MoN₂Ti (space group P6₃/mmc, no. 194), on the lattice of WMoN2 / PBEsol / DOS within ~0.2 eV of EF: 0.363 states/eV per atom
PtPd2NiSi4 (space group Pm) / PBEsol (remark: doubtful: it includes the strain energy of another functional's geometry) / ΔHf: -0.6 eV/atom
BaSr2Ti3O9 (space group Cmmm) / rigid-ion Morse (force field) / bulk modulus: 167 GPa
ferrous bromide, atomically thin sheet / PBE / E_vac − EF: 5.2 eV
Ge₃S₂Se (space group I4/mmm, no. 139) / TPSS / ΔHf: -0.2 eV/atom
ordered Hf₀.₅Zr₀.₅O₂ (space group P2₁/m, no. 11), +2.4% biaxial strain in the (010) plane / PBE / maximum first-shell bond length around hafnium: 2.095 Å / out-of-plane strain ε⊥ for the (010) orientation: -1.848 %
AlCTaTi (space group R3m, no. 160), +3% uniaxial strain along [11-20], other dimensions held / PBE / nearest-neighbor distance averaged over all atoms: 2.325 Å / min. C–1NN distance: 2.108 Å / maximum first-shell bond length around carbon: 2.203 Å
copper(II) oxide (space group R3̄m, no. 166), on the lattice of NiO / LAK / DOS within ~0.4 eV of EF: 0.732 states/eV per atom
NiRuSi₄ (space group R3̄m, no. 166) / r2SCAN+rVV10 (remark: doubtful: it includes the strain energy of another functional's geometry) / ΔHf: -0.3 eV/atom
MgO₂Pb (space group P4mm, no. 99) / vdW-DF-cx (remark: doubtful: it relaxed to a cell whose proportions differ from the given one's by over 8%) / electron effective mass m*: 0.52 m₀
Hg₂SSn₂Te₃ (space group Pmmm, no. 47) / PBE / DOS within ~0.2 eV of EF: 0.400 states/eV per atom
tetragonal molybdenum digermanide, +1% biaxial strain in the (001) plane / PBE / DOS within ~0.2 eV of EF: 0.242 states/eV per atom / Fermi velocity averaged over the Fermi surface: 3.755 10⁵ m/s / strain energy per atom: 3.283 meV/atom / average in-plane normal stress (+ tensile, − compressive): 3.519 GPa
IrNi₃Si₄ (space group Pm, no. 6) / PBE / ΔHf: -0.6 eV/atom
GeSi7 (space group Pmm2), +3% shear strain between [100] and [010] / Tersoff (force field) / minimum optical phonon frequency ω_min at the Γ point (imaginary modes negative): 136.5 cm-1
silicon dioxide (space group P6₂22, no. 180), +2% biaxial strain in the (10-10) plane, other dimensions held / r2SCAN / nearest-neighbor distance averaged over all atoms: 1.624 Å / min. O–1NN distance: 1.623 Å / maximum first-shell bond length around oxygen: 1.627 Å
cobalt(II) selenide (space group P6₃/mmc, no. 194) / PBEsol (remark: doubtful) / Fermi velocity averaged over the Fermi surface: 3.221 10⁵ m/s
indium metaphosphate (space group Cc, no. 9) / r2SCAN / a-axis lattice constant: 13.61 Å / lattice constant b: 6.611 Å / c-axis length: 9.692 Å / D_calc: 3.376 g/cc / nearest-neighbor distance averaged over all atoms: 1.555 Å / β angle of the conventional unit cell: 127.5 degrees [observed: density = 3.41 g/cm³ (monoclinic, experimental density)]
Ge₂O₈PbSi (space group Pmmm, no. 47) / SevenNet-l3i5 (machine-learned potential) / volume: 11 Å³ per atom
boron nitride (space group P6̄m2, no. 187) / GFN1-xTB (tight binding) / C33: 9.90 GPa / C44: 0.40 GPa
ReS₄Sn (space group P3m1, no. 156) / rev-vdW-DF2 / DOS within ~0.2 eV of EF: 0.432 states/eV per atom / degree of spin polarisation around EF: 71.17 % / largest local magnetic moment (spin contribution): 0.772 Bohr magnetons
ordered Hf₀.₅Ti₀.₅B (space group P2₁/m, no. 11), -0.5% biaxial strain in the (001) plane / PBEsol / DOS within ~0.2 eV of EF: 0.509 states/eV per atom
Al₄CoGa₄Gd₂ (space group P4/mmm, no. 123) / MACE-MPA-0 (machine-learned potential) / bulk modulus: 80 GPa
Al₂Rh (space group P4/mmm, no. 123), on the lattice of Al2Cu / PBEsol / DOS within ~0.2 eV of EF: 0.420 states/eV per atom / Fermi velocity averaged over the Fermi surface: 7.304 10⁵ m/s
K₃RbS₄Se (space group R3m, no. 160) / MACE-MPA-0 (machine-learned potential) / volume: 33 Å³ per atom